At the r2SCAN meta-GGA level, the (10-10) facet of Bi2ZnSr6 (#189) (22.9 Å film) shows a specific surface energy of 0.41 J m⁻².
At the HSE06 hybrid DFT level, the (010) facet of Cs2GeSeTe (#11) (8.8 Å film) (remark: doubtful: it includes the strain energy of another functional's geometry) shows a specific surface energy of 0.10 J m⁻².